HSE06 on r2SCAN geometries gives an O atom (bonded to 1 Ga and 3 Zn at 1.88 to 2.07 Å) in amorphous ternary oxide containing gallium and zinc in a mole ratio of 1 to 5 (quenched sample no. 6, free of defects) (remark: such values missed their lab check; a learned potential made the glass; the sign means little, as η is near 1) a nuclear quadrupole coupling constant C_Q of ¹⁷O of 2.91 MHz.
r2SCAN+rVV10//rev-vdW-DF2 predicts that the Co(CO)3(NO)* → Co(CO)3* + NO* step on Si-terminated CoSi2(111) already holding 2.7 N(CH3)2* per nm² (supercell area of 1.12 nm²) (remark: the same calculation in rev-vdW-DF2 missed its lab check on clean surfaces' barriers; any barrier to entering the layer is left out; DFT didn't follow the whole path) has a transition-state energy relative to the gas-phase reactant of -0.43 eV.